First-principles data

* hexagonal barium titanate in P6₃/mmc, hexagonal: r2SCAN (on a learned potential's structures, which DFT didn't relax again where its forces were small, with any size correction from that potential's own relaxations) (remark: here with no correction for the supercell's size) migration barrier for interstitial Cu along the easiest path 1.72 eV